Calculated properties

formula	space group	theory	heat of formation [eV/atom]
LaPtCuSn2	P21/m	DFT (r2SCAN)	-0.77
Cs6 F8 Zn1	R-3, No. 148	DFT (r2SCAN)	-2.79